compound	symmetry	system	functional	remark	result
Ga<sub>2</sub>NiPt	P4/mmm	-	PET-OMat-S (machine-learned potential)	without LO-TO splitting	ω<sub>max</sub>(Γ) 212 cm-1
monoclinic InSe	C2/m	+2.4% biaxial strain in the (001) plane	PBE+D3(BJ)	-	strain-induced change in total energy 6.219 meV per atom; mean biaxial stress (tension positive) 1.636 GPa
9R-BaGeO<sub>3</sub>	-	-	r2SCAN meta-GGA	-	theoretical smallest direct gap 2.781 eV
Ti5W3C4	R3m	+1% biaxial strain in the (0001) plane	GGA-PBEsol	-	strain perpendicular to the (0001) plane -0.761 %
Hf2TiSnS8	-	sheet	WC	-	EA 5.80 eV
TaYBr<sub>2</sub>Cl<sub>6</sub>	P1	+1% [001] uniaxial strain	HSE06@PBE	-	theoretical smallest direct gap 3.087 eV
TiGeSi<sub>2</sub>N<sub>4</sub>O<sub>2</sub>	P1	-	LAK	doubtful	m<sub>e</sub>* 1.71 m_e
zinc blende VN	F-43m	-	MS2	-	D(E) averaged from about 0.2 eV below to about 0.2 eV above E<sub>F</sub> 1.065 states/eV per atom; mean magnitude of the group velocity on the Fermi surface 2.447 10⁵ m/s; total energy with respect to the NaCl-type structure 231.7 meV per atom
In<sub>2</sub>MnBa<sub>2</sub>O<sub>6</sub>	I4/mmm	-	r2SCAN meta-GGA	-	net magnetization 0.39 Bohr magnetons per atom
Nb<sub>2</sub>Ta<sub>2</sub>CN<sub>3</sub>	P-6m2	+1.6% biaxial strain parallel to (0001), zero out-of-plane strain	GGA-PBE	doubtful	D(E) averaged from about 0.2 eV below to about 0.2 eV above E<sub>F</sub> 0.403 states/eV per atom; strain-induced change in total energy 10.78 meV per atom
Ge	R-3m	-	r2SCAN+rVV10	-	theoretical energy gap 0.00 eV
Zn<sub>5</sub>Mg<sub>2</sub>O<sub>7</sub>	Cm	-	SevenNet-0 (machine-learned potential)	-	wavenumber of the lowest-lying optical phonon at the Brillouin zone centre (negative if imaginary) 86.99 cm-1